According to r²SCAN, AuCaSr in I4mm, tetragonal has an electric field gradient V_zz at Au of -1.05 ×10²¹ V/m², an asymmetry parameter η of the Au EFG tensor of 0.00, an absolute value of the nuclear quadrupole coupling constant of gold of 13.9 MHz and a position of the highest-frequency peak in the gold NQR spectrum of 6.96 MHz.
According to r²SCAN, NbRuPdPt in Pmmm has an electric field gradient V_zz at Pt of 7.25 ×10²¹ V/m² and an asymmetry parameter η of the Pt EFG tensor of 0.41.
At the r²SCAN level, PtNiLa3 in C2/m, monoclinic shows an electric field gradient V_zz at Pt of -26.5 ×10²¹ V/m² and an asymmetry parameter η of the Pt EFG tensor of 0.51.
According to r²SCAN, Zn3PtBa2 in Fmmm, orthorhombic has an electric field gradient V_zz at Pt of 21.6 ×10²¹ V/m² and an asymmetry parameter η of the Pt EFG tensor of 0.34.
According to r2SCAN+rVV10, Ga2HgBaBr8 in R-3, rhombohedral has an electric field gradient V_zz at Hg of -0.25 ×10²¹ V/m² and an asymmetry parameter η of the Hg EFG tensor of 0.00.
According to r2SCAN+rVV10, Pd2IrTe6 in C2/m has an electric field gradient V_zz at Ir of 13.5 ×10²¹ V/m² and an asymmetry parameter η of the Ir EFG tensor of 0.11.
According to r2SCAN+rVV10, HgMgRbBr5 in C2/c, monoclinic has an electric field gradient V_zz at Hg of -8.98 ×10²¹ V/m², an asymmetry parameter η of the Hg EFG tensor of 0.74, an absolute value of the nuclear quadrupole coupling constant of mercury of 84.0 MHz and a position of the highest-frequency peak in the mercury NQR spectrum of 45.7 MHz.
At the r²SCAN level, La3AgAu2 in P4/mmm shows an electric field gradient V_zz at Au of -1.40 ×10²¹ V/m², an asymmetry parameter η of the Au EFG tensor of 0.00, an absolute value of the nuclear quadrupole coupling constant of gold of 18.6 MHz and a position of the highest-frequency peak in the gold NQR spectrum of 9.28 MHz.
At the r²SCAN level, Ir2RhFe3 in Cmmm, orthorhombic shows an electric field gradient V_zz at Ir of 1.59 ×10²¹ V/m², an asymmetry parameter η of the Ir EFG tensor of 0.30, an absolute value of the nuclear quadrupole coupling constant of iridium of 31.4 MHz and a position of the highest-frequency peak in the iridium NQR spectrum of 16.0 MHz.
According to r²SCAN, Au3Pd2Sc3 in P-62m, hexagonal has an electric field gradient V_zz at Au of 31.8 ×10²¹ V/m², an asymmetry parameter η of the Au EFG tensor of 0.05, an absolute value of the nuclear quadrupole coupling constant of gold of 420 MHz and a position of the highest-frequency peak in the gold NQR spectrum of 210 MHz.
At the r2SCAN+rVV10 level, Pt3RhTe8 in R-3m shows an electric field gradient V_zz at Pt of 8.79 ×10²¹ V/m² and an asymmetry parameter η of the Pt EFG tensor of 0.06.
At the r2SCAN+rVV10 level, UHgBr3 in R-3, rhombohedral shows an electric field gradient V_zz at Hg of 3.52 ×10²¹ V/m², an asymmetry parameter η of the Hg EFG tensor of 0.00, an absolute value of the nuclear quadrupole coupling constant of mercury of 32.9 MHz and a position of the highest-frequency peak in the mercury NQR spectrum of 16.4 MHz.
According to r²SCAN, Ir3NpCa2 in R-3m, rhombohedral has an electric field gradient V_zz at Ir of 52.2 ×10²¹ V/m² and an asymmetry parameter η of the Ir EFG tensor of 0.01.
According to r²SCAN, PtNi2Hf2 in P4/mbm, tetragonal has an electric field gradient V_zz at Pt of 30.4 ×10²¹ V/m² and an asymmetry parameter η of the Pt EFG tensor of 0.00.
At the r2SCAN+rVV10 level, HgAgSeCl in Pbam, orthorhombic shows an electric field gradient V_zz at Hg of -57.5 ×10²¹ V/m², an asymmetry parameter η of the Hg EFG tensor of 0.07, an absolute value of the nuclear quadrupole coupling constant of mercury of 538 MHz and a position of the highest-frequency peak in the mercury NQR spectrum of 269 MHz.
According to r2SCAN+rVV10, InAuRb2I6 in P1, triclinic has an electric field gradient V_zz at Au of -41.3 ×10²¹ V/m², an asymmetry parameter η of the Au EFG tensor of 0.04, an absolute value of the nuclear quadrupole coupling constant of gold of 547 MHz and a position of the highest-frequency peak in the gold NQR spectrum of 273 MHz.
According to r²SCAN, SrAuZnSn2 in I-4m2 has an electric field gradient V_zz at Au of -10.1 ×10²¹ V/m² and an asymmetry parameter η of the Au EFG tensor of 0.00.
At the r²SCAN level, AuBiO3 in Pbcm, orthorhombic shows an electric field gradient V_zz at Au of 19.6 ×10²¹ V/m² and an asymmetry parameter η of the Au EFG tensor of 0.16.
At the r²SCAN level, Au2Cu8Si in C2/m, monoclinic shows an electric field gradient V_zz at Au of 2.93 ×10²¹ V/m², an asymmetry parameter η of the Au EFG tensor of 0.99, an absolute value of the nuclear quadrupole coupling constant of gold of 38.8 MHz and a position of the highest-frequency peak in the gold NQR spectrum of 22.3 MHz.
At the r²SCAN level, Ir2MgGe in P4/mmm, tetragonal shows an electric field gradient V_zz at Ir of 14.1 ×10²¹ V/m² and an asymmetry parameter η of the Ir EFG tensor of 0.71.
According to r²SCAN, Al2AuMg8 in Immm, orthorhombic has an electric field gradient V_zz at Au of -6.77 ×10²¹ V/m², an asymmetry parameter η of the Au EFG tensor of 0.51, an absolute value of the nuclear quadrupole coupling constant of gold of 89.6 MHz and a position of the highest-frequency peak in the gold NQR spectrum of 46.7 MHz.
At the r2SCAN+rVV10 level, Au3K3Sb2 in R-3m, rhombohedral shows an electric field gradient V_zz at Au of -39.0 ×10²¹ V/m², an asymmetry parameter η of the Au EFG tensor of 0.27, an absolute value of the nuclear quadrupole coupling constant of gold of 516 MHz and a position of the highest-frequency peak in the gold NQR spectrum of 261 MHz.
According to r²SCAN, Au2MgF12 in C2/c, monoclinic has an electric field gradient V_zz at Au of -3.03 ×10²¹ V/m² and an asymmetry parameter η of the Au EFG tensor of 0.29.
At the r²SCAN level, Pd2NpGe2 in I4/mmm, tetragonal shows an electric field gradient V_zz at Pd of 1.48 ×10²¹ V/m², an asymmetry parameter η of the Pd EFG tensor of 0.16, an absolute value of the nuclear quadrupole coupling constant of palladium of 23.6 MHz, a position of the highest-frequency peak in the palladium NQR spectrum of 7.05 MHz, an electric field gradient V_zz at Ge of 5.62 ×10²¹ V/m² and an asymmetry parameter η of the Ge EFG tensor of 0.03.